Calculated properties

silicon-I, platinum–carbon defect pair (Pt_Si–C_i), charge +1, spin 1/2, about Cs symmetry, nucleus: Si with 4 Si at 2.32 to 2.36 Å, 3.29 Å from the atom with the most spin, mean of 2 alike; HSE06; atomic spin population (Voronoi partitioning): 0.043 electrons; l = 0 projected spin population in the atom's PAW sphere: 0.005 electrons; N_p↑ − N_p↓ in the atom's PAW sphere: 0.018 electrons; d-orbital spin population in the atom's PAW sphere: 0.001 electrons
In-Ga-Zn oxide (amorphous, 2:1:2 metal atomic ratio), Ga atom (bonded to 4 O; 3.91 Å from the defect) at interstitial H (charge -1; as H on metal; nearest metals Zn at 1.6 Å, In at 2.0 Å, Zn at 2.8 Å, Zn at 3.5 Å and Zn at 3.6 Å); LAK on r²SCAN geometries (remark: such values missed their lab check; a learned potential made the glass; usually not the lowest form at this charge); ⁷¹Ga quadrupolar coupling constant C_Q: 23.0 MHz
a-Si4O5N2, reaction Si-O + HF → Si-F + H-O of one molecule with one Si-O bond, minimum encountered when sampling such bonds; rev-vdW-DF2 on r²SCAN+rVV10 geometries (remark: barely checked against measurements; a learned potential made the glass; probably about 0.2 eV too low, to judge by coupled cluster on molecules); transition-state energy relative to the gas-phase molecule and pristine glass: 0.13 eV
neutral Ca atom interacting with a neutral In atom in vacuum, b = 0 trajectory on the lowest electronic state found, as a function of relative translational energy; scalar-relativistic CCSD(T) (remark: not checked against measurements); minimum interatomic separation R_min in a collision at 1 eV: 2.470 Å; minimum interatomic separation R_min in a collision at 3 eV: 2.153 Å; minimum interatomic separation R_min in a collision at 10 eV: 1.780 Å; minimum interatomic separation R_min in a collision at 30 eV: 1.448 Å; minimum interatomic separation R_min in a collision at 100 eV: 1.111 Å; minimum interatomic separation R_min in a collision at 300 eV: 0.837 Å